DFT results

We ran WC on the (110) surface of MgTi2Mo in P4/mmm (4.5 Å film) and found that its work function is 3.66 eV. We ran GGA-PBEsol on the (101) face of Cs2PoCl2Br4 in I4/mmm, No. 139 (film thickness 18.8 Å) and found that its calculated band gap is 2.64 eV. We ran PET-OMat-S (machine-learned potential) on CuAgHgSiS4 in Pc, No. 7 and found that its bulk modulus is 62 GPa. When the (110) face of La4CuZn in P4/mmm, No. 123 (film thickness 7.9 Å) is calculated with r²SCAN, the mean distance to the nearest neighbour is 3.075 Å, the distance between the film's outermost nuclei is 5.283 Å and the shortest distance between two atoms is 3.002 Å.